DFT results

compound & symmetry & case & theory & remark & result \\
\hline
H$_{2}$MnP$_{2}$O$_{7}$ & #15 & arsenic-for-phosphorus substitution, 1-in-8 replacement & r²SCAN+rVV10 & - & net spin magnetization integrated over the cell 20 μ_B; maximum site-projected spin moment 4.373 μ_B \\
ScAl$_{5}$N$_{6}$(10$\bar{1}$0) surface & #157 & 14.3-Å-thick slab & optB86b-vdW & doubtful: it includes the strain energy of another functional's geometry & surface energy 2.49 J m⁻² \\
Sc$_{2}$Ag$_{3}$Ga$_{2}$ & #65 & - & MACE-MPA-0 (machine-learned potential) & - & bulk modulus B$_{0}$ 74 GPa \\
MnGa & #166 & silicon-for-gallium substitution (site 1 of 3), 1-in-13 replacement & hybrid DFT (HSE06) & doubtful & net spin magnetization integrated over the cell 43.21 μ_B \\